{"formula": "gas-phase dissociation NiCp(allyl) → Ni(allyl) + Cp", "xc": "ωB97M-V//ωB97X-D3(BJ)", "remark": "not checked against measurements", "bond dissociation energy (BDE) at 0 K [eV]": 3.74}
{"formula": "gas-phase AsF3 fragmenting into AsF2 and atomic fluorine", "xc": "CCSD(T)//ωB97X-D3(BJ)", "remark": "not checked against measurements", "bond dissociation energy (BDE) at 0 K [eV]": 5.04}
{"formula": "the gas-phase dissociation TiOI2 → TiOI + I", "xc": "PBE0-D3(BJ)//ωB97X-D3(BJ)", "remark": "not checked against measurements", "bond dissociation energy (BDE) at 0 K [eV]": 2.99}
{"formula": "gas-phase dissociation CoCl2(NMe3) → CoCl(NMe3) + Cl", "xc": "PBE0-D3(BJ)//ωB97X-D3(BJ)", "remark": "not checked against measurements", "bond dissociation energy (BDE) at 0 K [eV]": 3.84}